Crystal; Space group; Method; Remark; Energy of mixing from BaSiO3 and BaGeO3 in the R-3m structure [meV/atom]
Ba₃Si₂GeO₉; #166; SCAN+rVV10; doubtful: the cell and its end members may not have kept one structure; 39.54